First-principles data

[hybrid DFT (HSE06)] Li₃Ba₂TaN₄ (lithium barium tantalum nitride) in C2/c: calculated band gap Eg = 3.4 eV
[DFT (r2SCAN)] Ti₃C₂N in Immm, (010) slab, 6.4 Å film: calculated band gap Eg = 0.0 eV
[HSE06+D3] Sc₂Se₃ (scandium selenide) in R-3m, ultrathin sheet, 3 layers: calculated band gap Eg = 2.2 eV; vs experiment: bulk Sc2Se3 (Fddd): band gap = 2.13 eV
[TM] CsNa₂TaS₄ (cesium sodium tantalum sulfide) in I-42m, (100) slab, 3.6 Å film: calculated band gap Eg = 2.5 eV
[HISS+SOC] CsGaH₄ (cesium gallium hydride) in Pnma, (100) slab, 4.9 Å film (remark: doubtful: the cells may differ in a second way, such as a distortion that only some of them made, so their differences needn't come from the stated change): calculated band gap Eg = 6.4 eV
[hybrid DFT (HSE06)] MgGa intermetallic in P-6m2, (11-20) slab, 6.3 Å film: calculated band gap Eg = 0.0 eV
[hybrid DFT (HSE06)] LaYCu4Si4 in Cmmm: calculated band gap Eg = 0.0 eV
[hybrid DFT (HSE06)] Y₃CuO₆ (yttrium copper oxide) in P-1, (110) slab, 5.8 Å film: calculated band gap Eg = 2.5 eV